Computed values

* SrMn2Al9 (P6/mmm): r2SCAN volume 18 Å³ per atom
* tetragonal LaMn2GeSi (I4mm, No. 107), (001) plane strained biaxially by +1.5%, remaining dimensions unchanged: WC density of states within about 0.2 eV of the Fermi level 0.646 states/eV per atom, spin polarisation near the Fermi level -17.16 %, largest spin moment on one atom 1.883 μB, magnetocrystalline anisotropy (positive for an easy axis) 0.381 meV/atom, magnetocrystalline anisotropy per volume (positive for an easy axis) 3.497 MJ/m³, orbital moment of the most magnetic element 0.045 μB
* W3NbSe8 (P-6m2): GFN1-xTB (tight binding) (remark: without LO-TO splitting) top optical phonon 309 cm⁻¹
* trigonal intermetallic RuCoCu2Al6 (P3m1, No. 156): r2SCAN elastic constant C33 294.4 GPa, elastic constant C44 80.83 GPa, Poisson's ratio (Hill average) 0.245, longitudinal speed of sound in a polycrystal 6.920 km/s, transverse speed of sound in a polycrystal 4.020 km/s, elastic Debye temperature 544.7 K
* Sn2ZrS4Se2 (C2/m): r²SCAN+D3(BJ) density 4.663 g/cm³, mean distance to the nearest neighbour 2.600 Å, lattice constant a 13.89 Å, lattice constant b 3.704 Å, lattice constant c 8.839 Å, β of the conventional cell 105.7 °
* rhombohedral intermetallic Ta2W3Mo2 (R-3m, No. 166), (0001) plane strained biaxially by +2%: TASK theoretical band gap 0.0 eV
* monoclinic Y4ZnPdAu2Al8 (Cm, No. 8), uniaxial strain ∥ [001]: +1.5%: r2SCAN volume 19 Å³ per atom
* SnO2 (P42/mnm), on the lattice of TiO2: PBEsol static permittivity 13 [measured: unstrained SnO2 (P42/mnm): static permittivity = 9 (ceramic)]
* rhombohedral Ta3VCrN5 (tantalum vanadium chromium nitride) (R3m, No. 160): PBEsol energy of formation -1.0 eV per atom
* Ge10Sn3SiC2 (Cm), +3.6% uniaxial strain along [010]: OFR2 density of states within about 0.4 eV of the Fermi level 0.181 states/eV per atom
* monoclinic Ca4GeTe2S3 (C2, No. 5), uniaxial strain ∥ [100]: -2.4%: HSE06 lattice constant a 12.93 Å, lattice constant b 6.076 Å, lattice constant c 9.261 Å, density 3.680 g/cm³, mean distance to the nearest neighbour 2.756 Å, shortest distance from S to its first shell of neighbours 2.404 Å
* CuAl (Pm-3m): r2SCAN density 5.822 g/cm³, mean distance to the nearest neighbour 2.560 Å, lattice constant a 2.956 Å, shortest distance from Cu to another atom 2.560 Å [measured: CuAl (η, C2/m): density = 5.31 g/cm³]
* cubic intermetallic ZrIrCo4 (F-43m, No. 216): r2SCAN density of states within about 0.2 eV of the Fermi level 0.823 states/eV per atom, spin polarisation near the Fermi level -44.13 %, shear modulus (Hill average) 81.72 GPa, Young's modulus (Hill average) 217.7 GPa, elastic constant C11 322.1 GPa, elastic constant C12 163.2 GPa
* Ba4N2S (Fd-3m): HSE06 energy of formation -0.9 eV per atom
* LaPdPb (P-6m2), on the lattice of LaPdGa: AM05 theoretical band gap 0.0 eV
* orthorhombic InScN2 (indium scandium nitride) (Pmc2_1, No. 26): PBEsol (remark: without LO-TO splitting) top optical phonon 598 cm⁻¹
* orthorhombic CoFeBi2O8 (cobalt iron bismuth oxide) (Cmmm, No. 65), 3 GPa: LAK density of states within about 0.4 eV of the Fermi level 0.240 states/eV per atom, spin polarisation near the Fermi level -46.28 %, largest spin moment on one atom 2.706 μB
* tetragonal Ga2Al2NAs3 (P-4m2, No. 115): PBEsol mean electron mass 0.07 electron masses
* orthorhombic C2H6Cl5SeTa (Cmc2_1, No. 36), +3.38% [001]/[100] shear strain: MACE-MPA-0+D3(BJ) (machine-learned potential) energy relative to the unstrained cell -0.095 meV/atom, shear stress -0.053 GPa
* In4GaP4Bi (R3m): r2SCAN volume 27 Å³ per atom
* C12H12N2Te2 (P-1), +3% uniaxial strain along [001]: HSE06+D3(BJ) theoretical smallest direct gap 2.131 eV, hole mass (harmonic mean over directions) 1.388 m_e
* cubic CaO (calcium oxide) (Pm-3m, No. 221), 2 GPa: r²SCAN50 theoretical band gap 8.0 eV [measured: CaO (NaCl type, Fm-3m) at ambient pressure: band gap = 7.0 eV (approximate value)]
* tetragonal intermetallic Mo4IrRhCu2 (P4/mmm, No. 123): PET-OMat-S (machine-learned potential) (remark: without LO-TO splitting) top optical phonon 220 cm⁻¹
* trigonal Cd7ZnS6Se2 (P3m1, No. 156): r2SCAN hole mass (harmonic mean over directions) 0.464 m_e
* monoclinic C7H4BrNS (P2_1, No. 4), 1.5 GPa: GW (G₀W₀@PBEsol) theoretical smallest direct gap 4.137 eV
* Hf2Ti2In2AlGa (Pmm2): r2SCAN density of states within about 0.4 eV of the Fermi level 0.676 states/eV per atom
* monoclinic intermetallic Nb2MoAl12 (Cm, No. 8): PET-OMat-S (machine-learned potential) volume 17 Å³ per atom
* monoclinic Cr6C5 (chromium carbide) (C2/m, No. 12): HISS+SOC volume 9 Å³ per atom
* Nb2W5 (R-3m): PBEsol volume 16 Å³ per atom
* monoclinic Cs2NbBr6 (cesium niobium bromide) (C2/m, No. 12), lattice parameters set to Tl2NbBr6 values: PBEsol density of states within about 0.2 eV of the Fermi level 0.915 states/eV per atom
* tetragonal intermetallic Sc4TaCd5 (P4/mmm, No. 123): MACE-MPA-0 (machine-learned potential) lowest optical phonon at the zone centre (negative if imaginary) 49.93 cm⁻¹
* rhombohedral Hg4PbTe5 (mercury lead telluride) (R-3m, No. 166): PET-OMat-S (machine-learned potential) (remark: without LO-TO splitting) top optical phonon 98 cm⁻¹